Calculated properties

Crystal & Case & Theory & Bader charge of Al (one atom 2.2 Å from the defect's centre) [e] & Bader charge of O (mean over 2 atoms 2.3 Å from the defect's centre) [e] & Bader charge of O (mean over 2 atoms 2.4 Å from the defect's centre) [e] & Bader charge of Al (one atom 2.4 Å from the defect's centre) [e] & Bader charge of Al (one atom 2.6 Å from the defect's centre) [e] & Bader charge of O (one atom 2.8 Å from the defect's centre) [e] \\
\hline
corundum (aluminum oxide) & defect pair of a C substitutional on O and a Ge substitutional on Al, defect charge of -1 & r2SCAN meta-GGA & 2.49 & -1.60 & -1.59 & 2.47 & 2.49 & -1.69 \\